Formula, Case, Theory, Average distance between the defect Si atom and 2 neighboring O atoms [Å], N-Si bond distance at the defect site [Å]
A-type La2O3, "substitutional silicon on the lanthanum site paired with substitutional nitrogen on the oxygen site, charge -2, 6-fold O site, C1 site symmetry slightly distorted from Cs", PBEsol at r²SCAN's lattice, 1.782, 1.812